Simulation summary

Calculations on V2MoSiO6 (P1) with r2SCAN+U and HSE06 yield a largest squared electromechanical coupling factor for thickness-shear vibration of 4.6 %, a largest effective e31 of a substrate-clamped film of 1.01 C/m² and an energy harvesting figure of merit in the optimum orientation of 9.1 GPa.
With r2SCAN+SOC, we obtain for MgSnAsP (I212121) an intrinsic Seebeck coefficient along the a axis at 900 K of -438 μV K⁻¹, an intrinsic Seebeck coefficient along the b axis at 900 K of -450 μV K⁻¹ and a Seebeck tensor component Scc at 900 K without doping of -400 μV K⁻¹.
Calculations on C₁₀H₁₀BaO₈S₂ (C2/c, monoclinic) with r2SCAN+rVV10 and r2SCAN yield a centre of the most intense infrared absorption band of 3624 cm-1, a maximum IR mode intensity of 1920 km/mol, a ΣI_IR of 11020 km/mol and a max. polar LO freq. of 3638 cm-1.
Calculations on low-temperature monoclinic barium bismuthate (P2₁/c, monoclinic) with r2SCAN yield a vibrational Helmholtz free energy at 50 K of 41 meV/atom, a vibrational Helmholtz free energy at 100 K of 37 meV/atom, a vibrational Helmholtz free energy at 200 K of 20 meV/atom, a vibrational Helmholtz free energy at 298 K of -7 meV/atom, a vibrational Helmholtz free energy at 600 K of -131 meV/atom and a vibrational Helmholtz free energy at 1000 K of -353 meV/atom.
Calculations on stillwellite (CeSiBO₅) (P3₁, trigonal) with r2SCAN+U yield a minimum boron–oxygen bond distance d_min of 1.44 Å, a minimum silicon–oxygen bond distance d_min of 1.60 Å and a minimum cerium–oxygen bond distance d_min of 2.39 Å.
With HSE06+SOC, we obtain for valence-band holes in stephanite (Ag₅SbS₄) a 600 K Seebeck coefficient when doped to 1e+18 carriers per cubic centimeter of 676 μV K⁻¹, a 600 K Seebeck coefficient when doped to 1e+19 carriers per cubic centimeter of 478 μV K⁻¹, a 600 K Seebeck coefficient when doped to 1e+20 carriers per cubic centimeter of 284 μV K⁻¹ and a 600 K Seebeck coefficient when doped to 1e+21 carriers per cubic centimeter of 106 μV K⁻¹.
With r2SCAN, we obtain for tribarium silicate (I4/mcm, tetragonal) a dω/dP of the highest-frequency phonon of 5.0 cm-1/GPa, a Grüneisen parameter of the highest-frequency mode of 0.47, a minimum mode Grüneisen parameter for frequencies at or above 50 cm-1 of 0.2 and a bulk modulus of elasticity of 83 GPa.
With HSE06+SOC, we obtain for n-type carriers in Au1 I4 Na1 O12 (P1, triclinic) a largest ratio of power factor to scattering time at room temperature of 12 ×10¹⁰ W/(m K² s), a largest ratio of power factor to scattering time at 600 K of 14 ×10¹⁰ W/(m K² s) and a largest ratio of power factor to scattering time at 900 K of 12 ×10¹⁰ W/(m K² s).